DFT results

## NbYBa2O6 (space group Fm-3m)
PBEsol results
remark: doubtful
hole mass (harmonic mean over directions): 1.394 m_e

## BaCa2Ti3O9 (space group Cmmm), on the lattice of BaSr2Ti3O9
r²SCAN results
remark: doubtful
hole mass (harmonic mean over directions): 1.201 m_e

## Sn3TiMg2O10 (space group Cm), ε_biax = +2.25% in the (001) plane
PBE results
remark: doubtful
hole mass (harmonic mean over directions): 2.363 m_e

## HfSiO4 (space group P-6m2), ε_biax = -4.5% in the (0001) plane
PBEsol results
hole mass (harmonic mean over directions): 1.728 m_e
energy relative to the unstrained cell: 39.06 meV/atom
mean in-plane stress, positive in tension: -5.770 GPa

## ordered LiTa0.5Nb0.5O3 (space group R-3), pressure: 12 GPa
PBEsol results
remark: doubtful
hole mass (harmonic mean over directions): 1.628 m_e

## B4AlSbAs4 (space group Cm), sheared by +4.5% between the [010] and [001] axes
PBE results
hole mass (harmonic mean over directions): 0.246 m_e
energy relative to the unstrained cell: 10.44 meV/atom
shear stress: 4.479 GPa

## WMoS4 (space group P-6m2), +1.2% biaxial strain in the (0001) plane
vdW-DF results
hole mass (harmonic mean over directions): 0.795 m_e
energy relative to the unstrained cell: 4.356 meV/atom
mean in-plane stress, positive in tension: 2.897 GPa

## ordered MoS0.25Se1.75 (space group Cm), pressure: 4 GPa
PBE+D3(BJ) results
hole mass (harmonic mean over directions): 0.785 m_e

## ordered Rb0.5K0.5CaF3 (space group Fm-3m), [001] axis strained by +3%, remaining dimensions unchanged
r²SCAN results
remark: doubtful
hole mass (harmonic mean over directions): 3.837 m_e
energy relative to the unstrained cell: 4.737 meV/atom

## Zn3GeO4 (space group R3m)
vdW-DF-cx results
remark: doubtful: the gap is so narrow that the bands may be inverted
hole mass (harmonic mean over directions): 3.229 m_e

## Al3PAs2 (space group P3m1)
PBE+D3 results
hole mass (harmonic mean over directions): 0.273 m_e

## Al3Ga2InN6 (space group Cm)
PBE results
remark: doubtful
hole mass (harmonic mean over directions): 0.701 m_e

## GeTi2O6 (space group C222)
LDA results
remark: doubtful
hole mass (harmonic mean over directions): 2.241 m_e

## ScBi2FeO6 (space group R3), +1% biaxial strain in the (0001) plane
PBE results
hole mass (harmonic mean over directions): 3.306 m_e
largest spin moment on one atom: 3.926 μB
energy relative to the unstrained cell: 1.989 meV/atom
mean in-plane stress, positive in tension: 2.526 GPa

## ordered W0.5Mo0.5O3 (space group P21/m)
rev-vdW-DF2 results
hole mass (harmonic mean over directions): 1.727 m_e

## open-framework Si (Si24)
PBEsol results
hole mass (harmonic mean over directions): 0.293 m_e
experiment: Si (phase not stated): hole mass = 0.16 m_e (smallest effective mass)

## Al2Ge4O11 (space group P-1)
r²SCAN+rVV10 results
hole mass (harmonic mean over directions): 3.215 m_e

## TiSi4C5 (space group P3m1)
PBE results
hole mass (harmonic mean over directions): 0.747 m_e

## spinel Hf3N4
PBE results
remark: doubtful
hole mass (harmonic mean over directions): 0.659 m_e

## Ge2Bi2Te5 (space group Cm), ε_biax = +2% in the (010) plane
LDA results
remark: doubtful: the gap is so narrow that the bands may be inverted
hole mass (harmonic mean over directions): 0.308 m_e

## ordered ZrPCl0.5Br0.5, 2D sheet, isotropic in-plane strain of +1%
PBEsol results
remark: doubtful: the gap is so narrow that the bands may be inverted
hole mass (harmonic mean over directions): 0.424 m_e

## NaCO2 (space group P21/c), -0.5% strain applied along the [010] axis
WC results
remark: doubtful
hole mass (harmonic mean over directions): 5.629 m_e

## GaIn2BiSe6 (space group R3), sheared by +5.4% between the [11-20] and [0001] axes
GLLB-SC results
remark: doubtful
hole mass (harmonic mean over directions): 0.630 m_e

## ordered Mg0.25Cd0.25Zn0.5S (space group P3m1)
PBEsol results
hole mass (harmonic mean over directions): 0.477 m_e

## ordered Hf0.25Zr0.5Ti0.25O2 (space group I-4)
PBEsol results
hole mass (harmonic mean over directions): 1.572 m_e

## Cd2ZnSeTe2 (space group Imm2), +4.5% shear strain between [010] and [001]
LDA results
hole mass (harmonic mean over directions): 0.154 m_e
energy relative to the unstrained cell: 4.357 meV/atom
shear stress: 1.077 GPa

## ordered W0.25Mo0.75S2 (space group P-6m2), ε_biax = -1% in the (0001) plane
optB88-vdW results
hole mass (harmonic mean over directions): 0.775 m_e

## ordered WS0.25Se1.75 (space group P3m1), ε_biax = +0.8% in the (0001) plane
rev-vdW-DF2 results
hole mass (harmonic mean over directions): 1.020 m_e
energy relative to the unstrained cell: 1.757 meV/atom
mean in-plane stress, positive in tension: 1.801 GPa

## cubic Sn2Bi2O7
LDA results
hole mass (harmonic mean over directions): 3.116 m_e

## AlBN2 (space group Pmc21), +1% uniaxial strain along [100]
PBEsol results
remark: doubtful
hole mass (harmonic mean over directions): 0.934 m_e

## B4N3P (space group Cm)
optB88-vdW results
hole mass (harmonic mean over directions): 0.365 m_e

## 6H-SiC (space group P63mc)
GFN1-xTB (tight binding) results
hole mass (harmonic mean over directions): 0.888 m_e
experiment: hole mass = 1 m_e (6H, p-type, Hall measurements)